DFT results

HfAuCu4 in F-43m (external pressure of 8 GPa) was studied in r2SCAN+SOC, where its DOS within ~0.2 eV of EF equals 0.501 states/eV per atom.
ThSi2-type ErSi2 was studied in GGA-PBEsol, where its DOS within ~0.2 eV of EF equals 2.825 states/eV per atom, its spin polarization ratio near the Fermi energy equals -84.97 % and its maximum site-projected spin moment equals 2.401 Bohr magnetons.
Within AM05, ScPtCu in I4mm is found to have a DOS within ~0.2 eV of EF of 0.530 states/eV per atom and a mean carrier speed at the Fermi energy of 4.359 10⁵ m/s.
HfAuAgZn in F-43m (in the unit cell of HfAuCuZn) was studied in HSE, where its DOS within ~0.2 eV of EF equals 0.253 states/eV per atom and its mean carrier speed at the Fermi energy equals 7.741 10⁵ m/s.
Y4Au3Zn in P4/mmm was studied in DFT-LDA, where its DOS within ~0.2 eV of EF equals 0.652 states/eV per atom.
InZn2 in R-3m was studied in LDA+SOC, where its DOS within ~0.2 eV of EF equals 0.369 states/eV per atom and its mean carrier speed at the Fermi energy equals 11.37 10⁵ m/s.
Within vdW-DF3-opt1, WPtHg in P4/nmm (in the unit cell of WPtAg) is found to have a DOS within ~0.2 eV of EF of 0.490 states/eV per atom.
Within BEEF-vdW, MoIr3 in P63/mmc is found to have a DOS within ~0.2 eV of EF of 0.650 states/eV per atom.
Cd2AuZn3 in R-3m was studied in DFT-LDA, where its DOS within ~0.2 eV of EF equals 0.238 states/eV per atom.
Nb2GaC MAX phase ((0001) biaxial strain, ε = -1.5%) was studied in HSE, where its DOS within ~0.2 eV of EF equals 0.326 states/eV per atom, its strain-induced change in total energy equals 6.900 meV atom⁻¹ and its mean in-plane stress (negative in compression) equals -5.463 GPa.
HfTiPd2W2 in Imm2 (+2.25% uniaxial strain parallel to [010]) was studied in r²SCAN, where its DOS within ~0.2 eV of EF equals 1.064 states/eV per atom, its strain-induced change in total energy equals 7.084 meV atom⁻¹ and its stress along the uniaxial loading direction (positive for tension) equals 5.306 GPa.
Within GGA-PBEsol, Hf4AuC2As in P-6m2 is found to have a DOS within ~0.2 eV of EF of 0.446 states/eV per atom.